First-principles data

CuLa2Pt (Amm2, #38) was studied in MACE-MPA-0 (machine-learned potential), where its formation energy equals -0.70 eV per atom.
Within PET-OMat-S (machine-learned potential), As3La4PZn4 (Imm2, #44) is found to have a formation energy of -0.85 eV per atom.
Al2GaIn3Sb6 (Cm, #8) was studied in r2SCAN, where its formation energy equals -0.24 eV per atom.
Within BEEF-vdW, C2HgN2Te2 (P21/c, #14) is found to have a formation energy of 0.39 eV per atom.
Ag2MoRu4W (Amm2, #38) was studied in PET-OMAD-S (machine-learned potential), where its formation energy equals 0.33 eV per atom.
Al2BiLaO6 (I4mm, #107) was studied in r2SCAN+D3(BJ)-ATM, where its formation energy equals -2.97 eV per atom.
Within r2SCAN, Al3P2Bi (P-4m2) is found to have a formation energy of -0.41 eV per atom.
Within r2SCAN+SOC, MoRu3Al2 (Cmmm) is found to have a formation energy of -0.53 eV per atom.
Within PET-OMat-S (machine-learned potential), Mo2RhNi (Pmmm) is found to have a formation energy of -0.08 eV per atom.
RbNa2H3 (Immm) was studied in r2SCAN, where its formation energy equals -0.26 eV per atom.
Cd2Hg2Se5Zn (R3m, #160) was studied in SCAN+rVV10 (remark: doubtful: it includes the strain energy of another functional's geometry), where its formation energy equals -0.47 eV per atom.
TaNbMo8 (Cmmm) was studied in rVV10 (remark: doubtful: it includes the strain energy of another functional's geometry), where its formation energy equals -0.07 eV per atom.
Within r2SCAN+D3(BJ)-ATM+SOC, Cu2InRh (P4/mmm, #123) is found to have a formation energy of -0.19 eV per atom.
Within PBEsol, NaO6PbScTi (R3, #146) is found to have a formation energy of -2.37 eV per atom.
Experiment gives Ca2P2O7 (β, P41) a formation enthalpy of -798 kcal/mol (298 K). Within PBEsol, calcium pyrophosphate (C2/m, #12) is found to have a formation energy of -2.86 eV per atom.
Within r2SCAN, InN4Sc2Y (P4/mmm, #123) is found to have a formation energy of -1.52 eV per atom.
Br6PtSe2 (P-1, #2) was studied in vdW-DF3-opt2, where its formation energy equals -0.41 eV per atom.
Pd3SrZn2 (P6/mmm, #191) was studied in SevenNet-l3i5 (machine-learned potential), where its formation energy equals -0.63 eV per atom.
lanthanum copper oxytelluride (P4/nmm, #129) was studied in r2SCAN, where its formation energy equals -2.12 eV per atom.
GaLuSe2 (Pm, #6) was studied in r2SCAN, where its formation energy equals -1.33 eV per atom.
Within r2SCAN, BaCdCu2O4 (Cmmm, #65) is found to have a formation energy of -1.25 eV per atom.
W2IrRh5 (Amm2) was studied in BEEF-vdW, where its formation energy equals -0.28 eV per atom.
Within WC, Al2AsIn4Sb5 (P3m1, #156) (remark: doubtful: it includes the strain energy of another functional's geometry) is found to have a formation energy of -0.09 eV per atom.
Ti4HfC4 (I4/m) was studied in SCAN (remark: doubtful: it includes the strain energy of another functional's geometry), where its formation energy equals -0.98 eV per atom.